Simulation summary

At the r2SCAN+SOC level, Cu₂GeTe₃ in Imm2, #44 (under biaxial strain of +1% in the (010) plane) shows an average volume per atom of 27.2 Å³ per atom.
According to PBEsol, ordered PbGe₃.₅Si₁.₅ in P3m1, #156 has a N(E) within ~0.4 eV of E_F of 0.188 states/eV per atom.
At the r2SCAN level, Ba₂CdCaSe₄ in P2/m, #10 shows an ε(0) of 21.7.
According to r2SCAN, NbPt2 in I4/mmm has a bulk modulus of 256 GPa.
At the HSE06 level, delta-AuSn in P6₃/mmc, #194 (+1% uniaxial deformation along [0001], cell otherwise fixed) (remark: without LO-TO splitting) shows a maximum zone-center phonon frequency (no LO-TO splitting) of 145 cm^-1.
At the PBEsol level, SnGeSi₄ in Cm, #8 shows a speed of sound (shear waves, polycrystal) of 3.670 km/s and a θ_D^el of 428.9 K.
According to rSCAN, NaPSe₂ in R3̄m, #166 has a calculated VBM–CBM gap of 0.64 eV.
At the r2SCAN level, ordered ZrTe₀.₇₅Se₀.₂₅ in I4mm, #107 shows a calculated VBM–CBM gap of 0.00 eV.
According to PBEsol+DMFT, TiTaGaC in P3̄m1, #164 has a largest lasting magnetic moment of any d shell in the paramagnetic regime of 0.072 μ_B, a maximum equal-time d-shell moment of 1.555 μ_B and a quasiparticle mass enhancement of 1.043.
According to r2SCAN, ordered CdS₀.₈Te₀.₂ in I4̄m2, #119 has an average volume per atom of 27.2 Å³ per atom.
According to HSE06, ScLa in P6̄m2, #187 (remark: doubtful: it includes the strain energy of another functional's geometry) has a formation energy of 0.15 eV atom⁻¹.
According to GFN1-xTB (tight binding), 1T-NbSe₂ (at 2 gigapascals) has a lowest zone-center optical phonon frequency (negative if imaginary) of 112.4 cm^-1.
At the r2SCAN level, NaIn₂I₃ in Immm, #71 (-4.5% biaxial (010) strain at constant perpendicular cell length) shows a mean high-frequency relative permittivity of 6.137 and a n_avg (long-wavelength limit, mean over directions) of 2.477.
According to PBEsol, Pt5IrGe2Si in Amm2 has a bulk modulus of 210 GPa.
According to PBEsol, Na3AlGa2O6 in C2/m has an ε(0) of 10.1.
According to PET-OMAD-S (machine-learned potential), ordered Sn₀.₂Si₀.₄Ge₀.₄ in Cm, #8 has a formation energy of 0.06 eV atom⁻¹.
At the PET-OMat-S (machine-learned potential) level, delafossite CuAlO₂ in R3̄m, #166 (+1.6% uniaxial deformation along [112̄0], cell otherwise fixed) shows a ΔE vs. the undeformed cell of 2.157 meV/atom and a uniaxial stress σ (positive in tension) of 4.155 GPa.
According to r2SCAN, CaO (-3% biaxial (111) strain at constant perpendicular cell length) has an average nearest-neighbor distance ⟨d_NN⟩ of 2.357 Å, a minimum distance from Ca to its nearest neighbors of 2.357 Å and a longest center-to-vertex distance in the Ca coordination polyhedron of 2.357 Å.
According to LDA, AuIrSe2 in R-3m has an average volume per atom of 21.7 Å³ per atom.
At the HSE06 level, Sc₂Hf₂O₇ in C2/m, #12 shows a m_e* of 0.56 mₑ.
Experimentally, Ta2C (hexagonal L'3 type, P63/mmc) has a band gap of 0 eV (a metal, no gap). According to HSE06, Ta₂C in Fd3̄m, #227 has a calculated VBM–CBM gap of 0.00 eV.
At the MACE-MPA-0 (machine-learned potential) level, CaPdAl₆ in P4/mmm, #123 (under biaxial strain of -1.6% in the (001) plane) shows a ΔE vs. the undeformed cell of 3.147 meV/atom and an average in-plane stress (tensile positive) of -1.631 GPa.
According to HSE12, Cr3Si-type Mo₃Sn has a N(E) within ~0.2 eV of E_F of 0.439 states/eV per atom.
At the PBEsol level, Cd2Zn3S3Te2 in R3m shows a lowest zone-center optical phonon frequency (negative if imaginary) of 24.34 cm^-1, a Tr(κ_L)/3 at room temperature of 2.776 W/m-K, a κ_L perpendicular to c at room temperature of 3.362 W/m-K and an average κ_L at room temperature (isotopically pure) of 2.825 W/m-K.